First-principles data

At the DFT-HSE06 level, a substitutional chlorine impurity at the selenium site (ClSe) (next to 1 Cd, 2 Pb and 3 Sn) in PbCdSn<sub>2</sub>Se<sub>4</sub> in P2/m (on 1 of 16 sublattice sites) shows a calculated E<sub>LUMO</sub> − E<sub>HOMO</sub> of 0.000 eV.